Computed values

With r²SCAN+SOC, we obtain for a neutral Ga-on-In antisite in Ti2Pd2InGa (P-6m2) (36-atom cell) a N(E) within ~0.4 eV of EF of 0.689 states/eV per atom.

With r²SCAN, we obtain for V2Nb2ZrHf3N8 (P1, triclinic) a N(E) within ~0.4 eV of EF of 0.246 states/eV per atom and an enthalpy of mixing ΔH_mix from the Cm end members Hf2NbVN4 and Zr2NbVN4 of -2.089 meV per atom.

With HSE06, we obtain for scandium iridium oxide (Sc2IrO6) (P42/mnm, tetragonal) a N(E) within ~0.4 eV of EF of 0.265 states/eV per atom.

With HISS, we obtain for Sc4B7C (P6/mmm) (far pair) a N(E) within ~0.4 eV of EF of 0.208 states/eV per atom.

Calculations on a v_{Y}[0] center in CaYAgAl intermetallic (F-43m, cubic) (32-atom cell) with r²SCAN+SOC yield a N(E) within ~0.4 eV of EF of 0.573 states/eV per atom.

Calculations on an Y_{Lu} center in lutetium copper silicide (LuCuSi) (P63/mmc, hexagonal) (1 in 8) with rev-vdW-DF2 yield a N(E) within ~0.4 eV of EF of 0.392 states/eV per atom.

Calculations on a neutral Al-on-Ti antisite in Ti2AlC (R-3m) (28-atom cell) with r²SCAN yield a N(E) within ~0.4 eV of EF of 0.400 states/eV per atom.

Calculations on a neutral V vacancy in Nb4VN5 (P-6m2) (40-atom cell) with HSE06 yield a N(E) within ~0.4 eV of EF of 0.169 states/eV per atom, a spin polarization around the Fermi energy of 7.83 %, a net μ_spin per cell of 2.032 Bohr magnetons and a maximum spin magnetic moment on a single atom of 0.751 Bohr magnetons.

Calculations on ScCr2Pd9 intermetallic (P4/mmm, tetragonal) with TASK (remark: not the ground state) yield a N(E) within ~0.4 eV of EF of 0.949 states/eV per atom, a spin polarization around the Fermi energy of 37.05 % and a maximum spin magnetic moment on a single atom of 3.848 Bohr magnetons.

With PBEsol, we obtain for VCr2Mn3 intermetallic (P4/mmm, tetragonal) a N(E) within ~0.4 eV of EF of 1.352 states/eV per atom.

Calculations on a v_{Rh}[0] center in RuRh2Co intermetallic (P4/mmm, tetragonal) (32-atom cell) with PBEsol yield a N(E) within ~0.4 eV of EF of 1.292 states/eV per atom, a spin polarization around the Fermi energy of -18.84 %, a net μ_spin per cell of 15.54 Bohr magnetons and a maximum spin magnetic moment on a single atom of 1.758 Bohr magnetons.

Calculations on a Ta_{Nb}[0] center in tantalum niobium molybdenum silicide (TaNb2Mo2Si10) (Fmmm, orthorhombic) (45-atom cell) with vdW-DF3-opt1 yield a N(E) within ~0.4 eV of EF of 0.283 states/eV per atom.

With r²SCAN, we obtain for a Xe_{i}[0] center in Hf5IrGa2 intermetallic (Fmmm, orthorhombic) (32-atom cell) a N(E) within ~0.4 eV of EF of 0.793 states/eV per atom.

With PBEsol, we obtain for Nb3Rh intermetallic (Fm-3m, cubic) a N(E) within ~0.4 eV of EF of 0.740 states/eV per atom.

With HSE06, we obtain for an Al_{Ag}[0] center (next to 5 Ag, 5 Al and 2 Y) in YAg7Al5 intermetallic (C2, monoclinic) (26-atom cell) a N(E) within ~0.4 eV of EF of 0.228 states/eV per atom.

With PBEsol, we obtain for magnesium lanthanum antimonide (Mg8LaSb6) (R-3, rhombohedral) a N(E) within ~0.4 eV of EF of 0.217 states/eV per atom.

With r²SCAN, we obtain for a Ga_{Zn} center in manganese zinc carbide (Mn3ZnC) (Pm-3m, cubic) (1 in 7) a N(E) within ~0.4 eV of EF of 0.409 states/eV per atom, a spin polarization around the Fermi energy of -13.99 %, a net μ_spin per cell of 69.24 Bohr magnetons and a maximum spin magnetic moment on a single atom of 3.216 Bohr magnetons.

With r²SCAN, we obtain for a neutral Nb-on-Al antisite in NbPd2Al (P4/mmm) (32-atom cell) a N(E) within ~0.4 eV of EF of 0.660 states/eV per atom.

With HSE06, we obtain for an In_{Ta} center (site 1 of 2) in TaIr intermetallic (Pmma, orthorhombic) (1 in 12) a N(E) within ~0.4 eV of EF of 0.570 states/eV per atom.

Calculations on AlTa4C3 MAX phase with OFR2 yield a N(E) within ~0.4 eV of EF of 0.312 states/eV per atom.

With PBEsol, we obtain for a Ge_{Cu} center (4-fold site) in paramelaconite (Cu4O3) (1 in 16) (remark: doubtful: it relaxed to a cell whose proportions differ from the given one's by over 8%) a N(E) within ~0.4 eV of EF of 0.421 states/eV per atom, a spin polarization around the Fermi energy of -3.44 %, a net μ_spin per cell of 2.098 Bohr magnetons and a maximum spin magnetic moment on a single atom of 0.342 Bohr magnetons.

With r²SCAN, we obtain for a v_{Sn}[0] center in Ag5InSn intermetallic (P4/mmm, tetragonal) (28-atom cell) (remark: doubtful) a N(E) within ~0.4 eV of EF of 0.349 states/eV per atom.

With r²SCAN+rVV10, we obtain for C15 Laves phase V2Ta a N(E) within ~0.4 eV of EF of 1.363 states/eV per atom.

With r²SCAN, we obtain for Ge substituting for Sb (site 1 of 2) in Sr8Sb5Te (I-4) (1 in 10) a N(E) within ~0.4 eV of EF of 0.489 states/eV per atom.